| crystal | system | theory | remark | result |
|---|---|---|---|---|
| CHCHCCHCHCHC* → CCHCHCHC* + C2H2* on Rh(100) | - | r²SCAN+rVV10//rev-vdW-DF2 | not checked against measurements | reaction energy at infinite separation of the adsorbed species -0.28 eV |
| N2O* → N2* + O* on Ru(0001) already carrying 2.9 × 10¹⁴ CH2CHCH2/cm² | 1.02 nm² of surface per periodic cell | r²SCAN+rVV10//rev-vdW-DF2 | not checked against measurements | reaction energy at infinite separation of the adsorbed species -2.64 eV |
| Si2N2O in the amorphous state | reaction Si-O + CH3OH → Si-OCH3 + H-O of one molecule with one Si-O bond, one bond selected for low TS and product energies, r = 1.63 Å, CN(attacked Si) = 3 O + 1 N, CN(leaving O) = 2 Si, angle at the leaving atom 120° | r²SCAN on r²SCAN+rVV10 geometries | the same calculation in r2SCAN+rVV10 missed its lab check on reaction energies; a learned potential made the glass; the attacked bond doesn't fully break | overall reaction energy from the free gas molecule and guest-free glass to the product (negative if downhill) -0.18 eV |
| splitting of an adsorbed H2 molecule into 2 H adatoms on I-precovered Ir(111), I coverage 5.8 nm⁻² | 1.03 nm² of surface per periodic cell | optB88-vdW//rev-vdW-DF2 | not checked against measurements; an adsorbed state may be short-lived; only a state on top of the layer, and a chemisorbed one may have been missed | reaction energy at infinite separation of the adsorbed species -0.77 eV |
| the reaction CH3CH2OH* → CH2CH2OH* + H* on Mo(110) precovered with 10.7 CO per nm² | 1.12 nm² cell | r²SCAN+rVV10//rev-vdW-DF2 | not checked against measurements | reaction energy at infinite separation of the adsorbed species 0.05 eV |
| reaction Co(Cp)* + H* → Co* + CpH* on Co/Si-terminated CoSi2(110) | - | optB88-vdW//rev-vdW-DF2 | this method puts whole depositions too far uphill | reaction energy at infinite separation of the adsorbed species -0.74 eV |
| clean InN(0001)-(2×2) with In adatoms | reaction Zn(C2H5)2(g) → ZnC2H5* + C2H5* (dissociative adsorption; ZnC2H5 goes to the In rest atom and C2H5 to the In adatom) at an adatom and the nearest rest atom (bare In and bare In), cell cross-section 1.30 nm² parallel to the surface | RPBE//r²SCAN+rVV10 | not checked against measurements; its electronic state is in doubt | ΔE_rxn from the separated reactants to the product -0.69 eV |
| the reaction CuO(Cp)* → CuO* + (Cp)* on Cu(111) | - | RPBE//rev-vdW-DF2 | this method puts whole depositions too far uphill | reaction energy at infinite separation of the adsorbed species 0.47 eV |
| HfSiO4 in the amorphous state | reaction Hf-O + H2S → Hf-SH + H-O of one molecule with one Hf-O bond, a single 1.97 Å bond, picked for its low product energy, between the attacked Hf (bound to 6 O) and the leaving O (bound to 2 Hf, bond angle 107°) | r²SCAN on r²SCAN+rVV10 geometries | the same calculation in r2SCAN+rVV10 missed its lab check on reaction energies; a learned potential made the glass; other bonds change too; the search is unsure in glasses with a metal; the attacked bond doesn't fully break | overall reaction energy from the free gas molecule and guest-free glass to the product (negative if downhill) -0.73 eV |
| LiF(100) | ligand transfer F* + SiCl3(CH3) → Cl* + SiFCl2(CH3), which hands Cl to a top Li atom (originally bonded to 5 F), 1.18 nm² cell | RPBE//r²SCAN+rVV10 | not checked against measurements; the product has a lower form | reaction energy from the separated reactants to the separated products 1.07 eV; energy to desorb the gaseous product -0.02 eV |
| low-cristobalite SiO2(101) carrying 4.9 single silanol (≡Si–OH) sites per nm² | etch step (*NH)SiF(CH3)2 + HCl(g) → *NH2 + SiClF(CH3)2(g) (HCl breaking the last Si-N back bond), computational cell spanning 1.63 nm² in the surface plane | RPBE//r²SCAN+rVV10 | not checked against measurements | reaction energy from separated reactants to separated products -0.48 eV; E(adsorbed products) − E(separated reactants) -0.37 eV; E_des of the gaseous product -0.11 eV |
| NH2/NH-terminated a-Si3N4 (4.3 NH2 nm⁻², 4.3 NH nm⁻²) | etch step (*N)3Si(NH2) + HCl(g) → (*N)3SiCl + NH3(g) (HCl replacing NH2), reaction site: Si, initial bonds to N: 1.73, 1.73, 1.79 and 1.79 Å, bond broken: 1.73 Å, cell area: 1.16 nm² | RPBE//r²SCAN+rVV10 | not checked against measurements; its edge-sharing tetrahedra may be unusually reactive; one patch of a glass that a learned potential made; one site of one small amorphous model; the surface is metastable, as it has a lower form | reaction energy from separated reactants to separated products -0.50 eV; E(adsorbed products) − E(separated reactants) -0.65 eV; E_des of the gaseous product 0.14 eV |
| Hf2Si2O5N2 in the amorphous state | reaction Hf-N + H2 → Hf-H + H-N of one molecule with one Hf-N bond, averaged over 3 representative bonds | r²SCAN on r²SCAN+rVV10 geometries | the same calculation in r2SCAN+rVV10 missed its lab check on reaction energies; a learned potential made the glass; the search is unsure in glasses with a metal; at some sites the attacked bond doesn't fully break; the product is barely a minimum; at some sites the search may have missed a lower form; at some sites it includes a lasting rearrangement of the glass | overall reaction energy from the free gas molecule and guest-free glass to the product (negative if downhill) 1.81 eV |
| (0001) surface of cobalt carrying 4.8 Cl per nm² on the terrace | etch step *CoCl + *Cl → CoCl2(g) (the Co is an adatom, and takes Cl from the terrace), simulation cell with a 0.84 nm² cross-section parallel to the surface | RPBE//r²SCAN+rVV10 | not checked against measurements | energy change of the surface reaction up to the adsorbed products, without desorption 0.09 eV; ΔE_rxn with the product adsorbed in its lowest-energy form found -0.05 eV |
| the reaction Al(N(CH3)2)3* + ZrBr4* → Al(N(CH3)2)3Br* + ZrBr3* on Al-terminated D023-ZrAl3(110) | - | rev-vdW-DF2 | this method puts whole depositions too far uphill | reaction energy at infinite separation of the adsorbed species 0.85 eV |
| dissociation of adsorbed Si2H6 into SiH3SiH2* and H* on Si-terminated WSi2(112) (tetragonal phase) bearing 4.8 CH3 per nm² | 1.24 nm² of surface per periodic cell | optB88-vdW//rev-vdW-DF2 | not checked against measurements; the layer rearranges into a higher form than its reference, and a lower one may exist | reaction energy at infinite separation of the adsorbed species 0.27 eV |